DFT results

[scalar-relativistic r2SCAN] neutral Li atom interacting with a neutral Ge atom in vacuum, in the lowest electronic state located: splitting between the two lowest-energy electron configurations found (R = 1.2 Å) = 0.93 eV, splitting between the two lowest-energy electron configurations found (R = 1.3 Å) = 0.49 eV, splitting between the two lowest-energy electron configurations found (R = 1.4 Å) = 0.01 eV, splitting between the two lowest-energy electron configurations found (R = 1.5 Å) = 0.44 eV, splitting between the two lowest-energy electron configurations found (R = 1.6 Å) = 0.84 eV
[scalar-relativistic r2SCAN] neutral Al atom interacting with a neutral P atom in vacuum, in the lowest electronic state located: splitting between the two lowest-energy electron configurations found (R = 0.125 Å) = 0.86 eV, splitting between the two lowest-energy electron configurations found (R = 0.3 Å) = 0.58 eV, splitting between the two lowest-energy electron configurations found (R = 0.35 Å) = 0.91 eV, splitting between the two lowest-energy electron configurations found (R = 0.4 Å) = 0.01 eV, splitting between the two lowest-energy electron configurations found (R = 0.45 Å) = 0.27 eV, splitting between the two lowest-energy electron configurations found (R = 1.6 Å) = 0.97 eV
[scalar-relativistic r2SCAN] an isolated pair of neutral V and Ga atoms, lowest electronic state found: splitting between the two lowest-energy electron configurations found (R = 1.4 Å) = 0.23 eV, splitting between the two lowest-energy electron configurations found (R = 1.5 Å) = 0.30 eV, splitting between the two lowest-energy electron configurations found (R = 1.8 Å) = 0.24 eV, splitting between the two lowest-energy electron configurations found (R = 2 Å) = 0.42 eV, splitting between the two lowest-energy electron configurations found (R = 2.2 Å) = 0.53 eV
[scalar-relativistic r2SCAN] neutral H atom interacting with a neutral Ru atom in vacuum, in the lowest electronic state located: splitting between the two lowest-energy electron configurations found (R = 0.25 Å) = 0.05 eV, splitting between the two lowest-energy electron configurations found (R = 0.3 Å) = 0.15 eV, splitting between the two lowest-energy electron configurations found (R = 0.35 Å) = 0.35 eV, splitting between the two lowest-energy electron configurations found (R = 0.4 Å) = 0.52 eV, splitting between the two lowest-energy electron configurations found (R = 0.45 Å) = 0.65 eV, splitting between the two lowest-energy electron configurations found (R = 0.5 Å) = 0.74 eV